Crystal, Case, Functional, Remark, "Solute segregation energy, referenced to a substitutional site in bulk CuAl2 (negative values favour segregation) [eV]"
sulfur substituting for aluminum at the (211) twin boundary in θ-CuAl2, "on an Al site at a distance of 2.1 Å from the grain boundary plane, 1 solute atom per 0.74 nm² of boundary", r²SCAN, not checked against measurements; the solute relaxes over 1 Å off that site, -0.37